Computed values

[HSE06] SnTiPb₂O₆ [P4mm, no. 99]: computed band gap = 2.9 eV
[MACE-MPA-0 (machine-learned potential)] MgCdAl4O8 [F-43m]: bulk modulus = 175 GPa
[PBE] Fe₃TiO₆ [R3, no. 146], +2% biaxial strain in the (0001) plane, other dimensions held: density of states within about 0.2 eV of the Fermi level = 0.642 states/eV per atom, spin polarisation near the Fermi level = -49.69 %, largest spin moment on one atom = 3.668 μB, energy relative to the unstrained cell = 9.556 meV/atom, mean in-plane stress, positive in tension = 7.990 GPa
[PBEsol] TlSbS₂ [R3̄m, no. 166] (remark: without LO-TO splitting): top optical phonon = 236 cm-1
[PBE] PbLiI₃ [Pm3̄m, no. 221]: hole mass (harmonic mean over directions) = 0.143 m_e, shear modulus (Hill average) = 5.02 GPa, Young's modulus (Hill average) = 13.53 GPa, elastic constant C11 = 36.62 GPa, elastic constant C12 = 4.01 GPa
[GW (G0W0 from PBE)] MgO, +0.8% biaxial strain in the (111) plane: computed smallest direct gap = 6.682 eV; vs observed: unstrained MgO (cubic, Fm-3m): band gap = 7.5 eV
[r2SCAN+D3(BJ)] Mg₄SiGe [P4/mmm, no. 123], +3% uniaxial strain along [100]: computed smallest direct gap = 0.192 eV
[GFN1-xTB (tight binding)] Si2CGe [P-4m2] (remark: without LO-TO splitting): top optical phonon = 491 cm-1